DFT (r2SCAN) gives rhombohedral K$_{3}$(CO$_{3}$)F in No. 167 a high-frequency relative permittivity of 2.20, a lattice contribution to the static dielectric constant of 4.00, a refraction index of 1.48, a birefringence δ of 0.087, a below-bandgap Fresnel reflectance of 0.038 and an electronic part of the polarisability (α$_{el}$) of 8.74 Å³ per formula unit.
hybrid DFT (HSE06) predicts that tetragonal ZrWO$_{4}$ in No. 141 has a high-frequency relative permittivity of 5.42, a refraction index of 2.33, a birefringence δ of 0.017, a below-bandgap Fresnel reflectance of 0.159 and an electronic part of the polarisability (α$_{el}$) of 9.03 Å³ per formula unit.
DFT (r2SCAN) predicts that rhombohedral potassium metaborate in No. 167 has a high-frequency relative permittivity of 2.32, a lattice contribution to the static dielectric constant of 3.09, a refraction index of 1.52, a birefringence δ of 0.102, a below-bandgap Fresnel reflectance of 0.043 and an electronic part of the polarisability (α$_{el}$) of 4.14 Å³ per formula unit. Experiment gives KBO2 (R-3c) a refractive index of 1.45 (at 589 nm, least principal value).
hybrid DFT (HSE06) predicts that Cs3PtH5 in P4/mbm has a high-frequency relative permittivity of 3.14, a refraction index of 1.77, a birefringence δ of 0.053, a below-bandgap Fresnel reflectance of 0.078 and an electronic part of the polarisability (α$_{el}$) of 20.6 Å³ per formula unit.
DFT (r2SCAN) predicts that orthorhombic Na$_{2}$Zn$_{2}$Si$_{2}$O$_{7}$ in No. 40 has a high-frequency relative permittivity of 2.71, a lattice contribution to the static dielectric constant of 4.21, a refraction index of 1.65, a birefringence δ of 0.025, a below-bandgap Fresnel reflectance of 0.060 and an electronic part of the polarisability (α$_{el}$) of 13.8 Å³ per formula unit.
hybrid DFT (HSE06) predicts that CaYCuS3 in Cmcm has a high-frequency relative permittivity of 5.81, a refraction index of 2.41, a birefringence δ of 0.137, a below-bandgap Fresnel reflectance of 0.171 and an electronic part of the polarisability (α$_{el}$) of 18.2 Å³ per formula unit.
r2SCAN and r2SCAN+rVV10 gives tetragonal KBa$_{4}$Bi$_{3}$O in No. 140 a high-frequency relative permittivity of 7.79, a lattice contribution to the static dielectric constant of 7.49, a refraction index of 2.79, a birefringence δ of 0.038, a below-bandgap Fresnel reflectance of 0.223 and an electronic part of the polarisability (α$_{el}$) of 55.8 Å³ per formula unit.
r2SCAN and r2SCAN+rVV10 gives CuAu-I ordered InGaAs$_{2}$ a high-frequency relative permittivity of 12.6, a lattice contribution to the static dielectric constant of 2.53, a refraction index of 3.55, a birefringence δ of 0.038, a below-bandgap Fresnel reflectance of 0.314 and an electronic part of the polarisability (α$_{el}$) of 19.1 Å³ per formula unit.
hybrid DFT (HSE06) gives orthorhombic Y$_{2}$ScN$_{3}$ in No. 71 a high-frequency relative permittivity of 8.19, a refraction index of 2.86, a birefringence δ of 0.026, a below-bandgap Fresnel reflectance of 0.233 and an electronic part of the polarisability (α$_{el}$) of 13.7 Å³ per formula unit.
r2SCAN+U+rVV10 and HSE06 predicts that monoclinic CuMn$_{5}$O$_{12}$ in No. 12 (remark: has imaginary modes) has a high-frequency relative permittivity of 8.11, a refraction index of 2.85, a birefringence δ of 1.446, a below-bandgap Fresnel reflectance of 0.231, an electronic part of the polarisability (α$_{el}$) of 31.4 Å³ per formula unit and a wavenumber of the highest-lying longitudinal polar phonon of 692 1/cm.
r2SCAN+U and HSE06 predicts that monoclinic cerium tantalate in No. 14 has a high-frequency relative permittivity of 4.46, a lattice contribution to the static dielectric constant of 33.3, a refraction index of 2.11, a birefringence δ of 0.049, a below-bandgap Fresnel reflectance of 0.128 and an electronic part of the polarisability (α$_{el}$) of 10.3 Å³ per formula unit.
hybrid DFT (HSE06) predicts that monoclinic CaMg$_{2}$Al$_{2}$N$_{4}$ in No. 8 has a high-frequency relative permittivity of 4.59, a refraction index of 2.14, a birefringence δ of 0.052, a below-bandgap Fresnel reflectance of 0.132 and an electronic part of the polarisability (α$_{el}$) of 14.0 Å³ per formula unit.
r2SCAN+U+rVV10 and HSE06 gives monoclinic Mn$_{5}$CrO$_{12}$ in No. 12 a high-frequency relative permittivity of 6.45, a lattice contribution to the static dielectric constant of 8.39, a refraction index of 2.54, a birefringence δ of 1.110, a below-bandgap Fresnel reflectance of 0.189 and an electronic part of the polarisability (α$_{el}$) of 29.0 Å³ per formula unit.
hybrid DFT (HSE06) gives K2CdPb in Cmcm a high-frequency relative permittivity of 13.0, a refraction index of 3.60, a birefringence δ of 0.604, a below-bandgap Fresnel reflectance of 0.320 and an electronic part of the polarisability (α$_{el}$) of 29.6 Å³ per formula unit.
hybrid DFT (HSE06) gives trigonal cesium nitrite in No. 152 a high-frequency relative permittivity of 2.37, a refraction index of 1.54, a birefringence δ of 0.075, a below-bandgap Fresnel reflectance of 0.045 and an electronic part of the polarisability (α$_{el}$) of 6.00 Å³ per formula unit.
hybrid DFT (HSE06) gives monoclinic LaAsO$_{3}$ in No. 11 a high-frequency relative permittivity of 4.31, a refraction index of 2.08, a birefringence δ of 0.042, a below-bandgap Fresnel reflectance of 0.122 and an electronic part of the polarisability (α$_{el}$) of 8.88 Å³ per formula unit.
DFT (r2SCAN) predicts that cubic Ag$_{3}$PSe$_{4}$ in No. 218 (remark: has imaginary modes) has a high-frequency relative permittivity of 8.31, a lattice contribution to the static dielectric constant of 4.90, a refraction index of 2.88, a birefringence δ of 0.000, a below-bandgap Fresnel reflectance of 0.235 and an electronic part of the polarisability (α$_{el}$) of 32.4 Å³ per formula unit.
r2SCAN and HSE06 predicts that monoclinic LiLa$_{2}$RuO$_{6}$ in No. 14 has a high-frequency relative permittivity of 5.06, a lattice contribution to the static dielectric constant of 20.0, a refraction index of 2.25, a birefringence δ of 0.039, a below-bandgap Fresnel reflectance of 0.148 and an electronic part of the polarisability (α$_{el}$) of 16.9 Å³ per formula unit.
DFT (r2SCAN) predicts that monoclinic Ba$_{5}$Zn$_{2}$(BO$_{3}$)$_{4}$F$_{2}$ in No. 15 has a high-frequency relative permittivity of 3.02, a lattice contribution to the static dielectric constant of 7.46, a refraction index of 1.74, a birefringence δ of 0.040, a below-bandgap Fresnel reflectance of 0.073 and an electronic part of the polarisability (α$_{el}$) of 34.8 Å³ per formula unit.
hybrid DFT (HSE06) gives rhombohedral Y$_{3}$Mg$_{2}$Sb$_{3}$O$_{14}$ in No. 166 a high-frequency relative permittivity of 3.62, a refraction index of 1.90, a birefringence δ of 0.003, a below-bandgap Fresnel reflectance of 0.097 and an electronic part of the polarisability (α$_{el}$) of 29.6 Å³ per formula unit.
hybrid DFT (HSE06) predicts that rhombohedral InZr$_{2}$(PO$_{4}$)$_{3}$ in No. 167 has a high-frequency relative permittivity of 3.05, a refraction index of 1.75, a birefringence δ of 0.053, a below-bandgap Fresnel reflectance of 0.074 and an electronic part of the polarisability (α$_{el}$) of 26.0 Å³ per formula unit.
DFT (r2SCAN) gives orthorhombic La$_{2}$HfO$_{5}$ in No. 62 a high-frequency relative permittivity of 4.16, a lattice contribution to the static dielectric constant of 19.0, a refraction index of 2.04, a birefringence δ of 0.018, a below-bandgap Fresnel reflectance of 0.117 and an electronic part of the polarisability (α$_{el}$) of 15.2 Å³ per formula unit.
DFT (r2SCAN) gives monoclinic LaBiO$_{4}$ in No. 14 a high-frequency relative permittivity of 5.40, a lattice contribution to the static dielectric constant of 13.0, a refraction index of 2.32, a birefringence δ of 0.095, a below-bandgap Fresnel reflectance of 0.158 and an electronic part of the polarisability (α$_{el}$) of 12.7 Å³ per formula unit.
r2SCAN+U and HSE06 gives CrMoO4 in I41md a high-frequency relative permittivity of 6.43, a lattice contribution to the static dielectric constant of 14.7, a refraction index of 2.54, a birefringence δ of 0.059, a below-bandgap Fresnel reflectance of 0.189 and an electronic part of the polarisability (α$_{el}$) of 9.78 Å³ per formula unit.